1. Ti₂Mo₂CN₃ in Imm2: DFT-PBEsol a-axis lattice constant 2.867 angstrom, b-axis lattice constant 11.02 angstrom, lattice parameter c 4.967 angstrom, crystallographic density Dx 7.229 g/cm^3, avg. NN distance rNN 2.121 angstrom, minimum first-shell coordination distance d_min of N 2.106 angstrom